DFT results

With r2SCAN+rVV10 with HSE06 band edges, we obtain for R-3c TeO3(01-12) on Pnnm FeP2(010) an Ev(TeO₃) - Ev(FeP₂) of -1.22 eV and an Ec(TeO₃) - Ec(FeP₂) of 0.311 eV.
With r2SCAN+rVV10 with HSE06 band edges, we obtain for Amm2 BaTiO3(010) on F-43m ZnSe(110) an Ev(BaTiO₃) - Ev(ZnSe) of -2.64 eV and an Ec(BaTiO₃) - Ec(ZnSe) of -1.46 eV.
With r2SCAN+rVV10 with HSE06 band edges, we obtain for ZnGa₂O₄(111) (Fd3̄m) on a FeAs₂(001) (Pnnm) substrate, coincidence cell 2 an Ev(ZnGa₂O₄) - Ev(FeAs₂) of -3.01 eV and an Ec(ZnGa₂O₄) - Ec(FeAs₂) of 0.0810 eV.
Calculations on Rb₂HgO₂(101) (I4/mmm) on a Li₃P(101̄0) (P6₃/mmc) substrate, coincidence cell 2 with r2SCAN+rVV10 with HSE06 band edges yield an Ev(Rb₂HgO₂) - Ev(Li₃P) of -1.89 eV and an Ec(Rb₂HgO₂) - Ec(Li₃P) of 0.214 eV.
Calculations on HfS₂(0001) (P3̄m1) on an InSe(0001) (R3m) substrate, coincidence cell 2 with r2SCAN+rVV10 with HSE06 band edges yield an Ev(HfS₂) - Ev(InSe) of -0.991 eV and an Ec(HfS₂) - Ec(InSe) of -0.269 eV.
Calculations on InI(001) (Cmcm) on an Al₂O₃(011̄2) (R3̄c) substrate with r2SCAN+rVV10 with HSE06 band edges yield an Ev(InI) - Ev(Al₂O₃) of 3.29 eV and an Ec(InI) - Ec(Al₂O₃) of -3.49 eV.
Calculations on F-43m CdTe(110) on Fd-3m MgAl2O4(110) with r2SCAN+rVV10 with HSE06 band edges yield an Ev(CdTe) - Ev(MgAl₂O₄) of 2.72 eV and an Ec(CdTe) - Ec(MgAl₂O₄) of -3.26 eV.
Calculations on BaBiO₃(101̄) (C2/m) on a Cu₂O(110) (Pn3̄m) substrate with r2SCAN+rVV10 with HSE06 band edges yield an Ev(BaBiO₃) - Ev(Cu₂O) of 0.494 eV and an Ec(BaBiO₃) - Ec(Cu₂O) of -0.870 eV.